{"compound": "Si0.5Ge0.5(100) decorated with OH on each dimer's Si atom and H on its Ge atom, zigzag along the row", "system": "band of the bend of OH bonded to Si (mixed with the Si-O stretch of OH bonded to Si; 2 modes per cell) at the reacting site after the step O-H* + HfCl4 → O-HfCl3* + HCl, simulation cell of 1.2 nm²", "method": "rev-vdW-DF2", "remark": "one random arrangement of the alloy; the product may have lower forms", "intensity-weighted centroid of the harmonic frequencies [cm⁻¹]": 768}
{"compound": "clean Si(001)-(2×1) surface", "system": "band of the antisymmetric Si-C stretch of C bonded to B and three Si (one mode per cell) at the reacting site after the step BH3(g) → BH2* + H* (at the two atoms of one dimer (bare Si and bare C)), simulation cell of 2.4 nm²", "method": "rev-vdW-DF2", "remark": "the product may have lower forms; less sure, as it couples to atoms that were held", "ω_harm [cm⁻¹]": 496}
{"compound": "4H-SiC", "system": "(N_{i}–As_{Si}) defect complex, 4H polytype, charge 0, C1 symmetry, local vibrational mode: the highest of 2, an asymmetric C-N-Si stretch", "method": "r2SCAN", "harmonic vibrational wavenumber [cm⁻¹]": 1310, "harmonic vibrational frequency with the defect's ¹⁴N replaced by ¹⁵N [cm⁻¹]": 1282, "ω_harm (one ¹²C → ¹³C, 1.42 Å from defect N) [cm⁻¹]": 1295}
{"compound": "hydroxylated (101) face of α-cristobalite SiO2 with 4.9 OH nm⁻² present as single silanols", "system": "band of the Ru-C stretch of CH bonded to two C and Ru (one mode per cell) at the reacting site before the step O-Ru(C5H5)* + H2O + H2O → O-Ru(OH)* + CpH + H2O (earlier: RuCp2 binds at O-H and loses Cp as CpH), simulation cell of 1.6 nm²", "method": "rev-vdW-DF2", "remark": "such values missed their lab check in r2SCAN+rVV10; less sure, as it couples to atoms that were held", "ω_harm [cm⁻¹]": 447}
{"compound": "monoclinic HfO2", "space_group": "No. 14", "system": "(H_{i}–Nb_{Hf}) defect complex, charge -1, C1 symmetry, local vibrational mode: the 3rd highest of 3", "method": "HSE06 at r2SCAN's lattice", "harmonic vibrational wavenumber [cm⁻¹]": 969}
{"compound": "ZnTe", "space_group": "F-43m", "system": "interstitial H, charge +1, C3v symmetry, local vibrational mode: the highest of 2, mainly a stretch of Te-H", "method": "HSE06 at r2SCAN's lattice", "harmonic frequency calculated in the 64-atom host supercell with one k-point [cm⁻¹]": 2041}
{"compound": "bare (111)-oriented Rh", "system": "band of the symmetric Rh-N stretch of NH bonded to N and two Rh (mixed with the skeletal bend at NH bonded to N and two Rh; skeletal bend at Rh bonded to N and 9 Rh; one mode per cell) at the reacting site after the step N2H4 → NHNH2* + H* (N2H4 dissociates at a bond to H), simulation cell of 1.0 nm²", "method": "PBEsol", "remark": "such values missed their lab check in r2SCAN+rVV10; the product may have lower forms", "ω_harm [cm⁻¹]": 505}
{"compound": "OH-terminated α-Al2O3(0001) with 15.3 bridging OH nm⁻²", "system": "band of the antisymmetric deformation of CH3 bonded to Al (10 modes per cell) at the reacting site after the step O-SiMe3* + Al2Me6 → O-Al2Me5* + SiMe4 (earlier: SiMe3(NMe2) binds at O-H and loses NMe2 as HNMe2), simulation cell of 1.4 nm²", "method": "r2SCAN+rVV10", "remark": "such values missed their lab check in r2SCAN+rVV10; the product may have lower forms", "intensity-weighted centroid of the harmonic frequencies [cm⁻¹]": 1456, "harmonic wavenumber after deuteration (H → D) [cm⁻¹]": 1052}